Calculated properties

formula & space group & observed & method & result \\
\hline
CAS2 & P-3c1, trigonal & CaAl2Si2O8 (P-1): formation enthalpy -4227.9 kJ/mol (298 K) & r2SCAN & formation energy -3.25 eV/atom \\
terbium cobalt germanide Tb$_2$Co$_3$Ge$_5$ & Ibam, orthorhombic & - & r2SCAN & formation energy -0.55 eV/atom \\
Ti$_5$TaPt$_2$ intermetallic & P-4m2, tetragonal & - & r2SCAN & magnetic moment per atom 0.00 μB/atom \\
zirconium tin carbide Zr$_3$SnC & Cmcm, orthorhombic & - & r2SCAN & intraband plasma frequency 3.75 eV; v$_F$,rms 4.66 ×10⁵ m/s; interconnect figure of merit ρλ 17.0 ×10⁻¹⁶ Ω m²; ω$_p$,min 2.50 eV; maximum plasma frequency 4.98 eV; ρ$_{0λ}$ along the best axis 10.1 ×10⁻¹⁶ Ω m² \\
Cs$_3$K(SeO$_3$)$_2$ & P-3m1, trigonal & - & r2SCAN shifted to the HSE06 gap & ordinary-ray index of refraction at a wavelength of 589 nm 1.72; refractive index n$_c$ at 589 nm 1.64 \\
ScZrAg$_2$ intermetallic & P4mm, tetragonal & - & r2SCAN & interband ε$_2$ at 0.5 eV 33; interband ε$_2$ at 0.75 eV 38; interband ε$_2$ at 1 eV 30; interband ε$_2$ at 1.25 eV 31; interband ε$_2$ at 1.5 eV 24; interband ε$_2$ at 2 eV 23 \\
K$_3$HF$_2$ & Immm, orthorhombic & - & r2SCAN & mean Bader atomic volume of potassium 20.9 Å³; mean Bader atomic volume of hydrogen 18.6 Å³; mean Bader atomic volume of fluorine 18.6 Å³ \\
TiSe$_2$O$_5$ & C2/c, monoclinic & - & r2SCAN+U+rVV10 & effective hole mass along a direction tilted 6° from the c axis 1.1 m₀; m$_h$ at 6° to the (100) plane normal 1.8 m₀; hole effective mass along b 2.3 m₀ \\
Sr$_2$GeSe$_2$S$_2$ & Ama2, orthorhombic & - & r2SCAN+SOC & SOC-induced valence-band spin splitting 0.00 meV; spin-splitting parameter α of the valence band 0.15 eV Å; energy separation of the spin-split conduction bands 0.00 meV \\
MgAu5In2 & I4/mmm & - & r2SCAN & DOS at E$_F$ 0.28 per eV per atom \\
BaPdAuBi$_2$ intermetallic & P2$_1$/m, monoclinic & - & r2SCAN+rVV10 & Fermi-level DOS including spin-orbit effects 0.38 per eV per atom \\
La$_2$Ni$_3$ZnSn$_4$ intermetallic & P-4m2, tetragonal & - & r2SCAN & formation energy -0.57 eV/atom \\
Zr$_3$Rh$_2$PtZn$_3$ intermetallic & P-62m, hexagonal & - & r2SCAN & V$_{zz}$(Zn) 1.24 ×10²¹ V/m²; asymmetry parameter of the electric field gradient at Zn 0.28; modulus of the zinc nuclear quadrupole coupling e²Qq/h 3.67 MHz; max. NQR freq. (Zn) 1.08 MHz \\
AcOBr & P4/nmm & density 7.9 g/cm³ (tetragonal, 298 K) & r2SCAN & G-modulus 31.2 GPa; tensile modulus 78.6 GPa; Poisson's ratio (μ) 0.26; ρ 7.61 g/cm³; bulk modulus of elasticity 49.3 GPa; elastic anisotropy index Aᵁ 1.3 \\
In$_2$Sn$_5$ intermetallic & Immm, orthorhombic & - & r2SCAN & Fermi-level DOS including spin-orbit effects 0.48 per eV per atom \\
cesium potassium sodium telluride CsKNa$_2$Te$_2$ & P4mm, tetragonal & - & r2SCAN+rVV10 & effective mass of electrons 0.26 m₀ \\
thallium manganese plutonium selenide Tl$_3$MnPu$_2$Se$_6$ & C2/m, monoclinic & - & r2SCAN+rVV10 & mean Bader atomic volume of thallium 30.3 Å³; mean Bader atomic volume of manganese 13.1 Å³; mean Bader atomic volume of plutonium 20.7 Å³; mean Bader atomic volume of selenium 31.5 Å³ \\
Y$_2$Ag$_3$Ga intermetallic & Pmm2, orthorhombic & - & r2SCAN & resistivity–mean free path product along the worst axis 23.0 ×10⁻¹⁶ Ω m² \\
rubidium titanium bromide Rb$_2$TiBr$_5$ & Pmmm, orthorhombic & - & HSE06 & computed band gap 2.60 eV \\
CaLaPt$_4$ intermetallic & F-43m, cubic & - & r2SCAN & Re ε$_r$ at 633 nm wavelength -1.6; imaginary permittivity ε″ at 633 nm 22 \\
Tl3Y2BiSe6 & C2/m & - & r2SCAN+rVV10 & V$_{zz}$(Y) 0.86 ×10²¹ V/m²; asymmetry parameter of the electric field gradient at Y 0.03; V$_{zz}$(Bi) -7.26 ×10²¹ V/m²; asymmetry parameter of the electric field gradient at Bi 0.05; modulus of the bismuth nuclear quadrupole coupling e²Qq/h 74.1 MHz; max. NQR freq. (Bi) 12.3 MHz \\
Ba$_2$RhIn intermetallic & Amm2, orthorhombic & - & r2SCAN & interband ε$_2$ at 3 eV 7.8; interband ε$_2$ at 5 eV 2.7 \\
ScInTeO$_6$ & P-31c, trigonal & - & r2SCAN & computed minimum direct energy gap 2.72 eV; computed band gap with SOC 2.66 eV \\
monocalcium dialuminate & C2/c, monoclinic & - & HSE06 & computed band gap 5.83 eV \\
ScMgZnAl intermetallic & F-43m, cubic & - & HSE06 & computed band gap 0.00 eV \\
calcium copper silver phosphide Ca$_2$Cu$_3$AgP$_4$ & P-4m2, tetragonal & - & r2SCAN & Ca-3d N(E$_F$) per eV per Ca atom 0.15; Cu-3d N(E$_F$) per eV per Cu atom 0.21; Ag-4d N(E$_F$) per eV per Ag atom 0.15; P-3p N(E$_F$) per eV per P atom 0.50 \\
Y$_4$BSe$_2$S & I-4m2, tetragonal & - & r2SCAN & Y-4d N(E$_F$) per eV per Y atom 0.36; B-2p N(E$_F$) per eV per B atom 0.25; Se-4p N(E$_F$) per eV per Se atom 0.046; S-3p N(E$_F$) per eV per S atom 0.036 \\
SrLa$_3$Zn$_4$ intermetallic & P4/mmm, tetragonal & - & r2SCAN & lightness in the CIE L*a*b* color space 83; redness (a*) -6; CIE 1976 b* coordinate 0.00; C* (CIELAB color) 6 \\
calcium palladium copper silicide Ca$_2$Pd$_3$CuSi$_4$ & P-4m2, tetragonal & - & r2SCAN & Re ε$_r$ at 633 nm wavelength -12; imaginary permittivity ε″ at 633 nm 12 \\
C$_{17}$H$_{14}$O$_2$ & Cc, monoclinic & - & r2SCAN+rVV10 & computed minimum direct energy gap 2.10 eV \\
barium magnesium aluminum silicide BaMgAlSi$_2$ & I-4m2, tetragonal & - & r2SCAN & mean atomic volume 22.6 A^3/atom \\
sodium strontium tantalum oxide Na$_3$Sr$_2$TaO$_6$ & C2/m, monoclinic & - & r2SCAN & formation energy -2.65 eV/atom \\